Computed values

compound  case  theory  remark  ¹¹⁵In nuclear quadrupole coupling constant (C_Q) [MHz]  electric field gradient asymmetry parameter
amorphous In2O3  In atom (bonded to 5 O and 1 H; to 5 O without the defect; 2.02 Å from the defect) at interstitial H (charge -1; as H on metal; nearest metals In at 1.8 Å, In at 2.0 Å, In at 2.9 Å, In at 3.1 Å and In at 3.1 Å)  r²SCAN  such values missed their lab check, which had only other elements; a learned potential made the glass; usually not the lowest form at this charge; includes a lasting rearrangement of the glass  224  0.34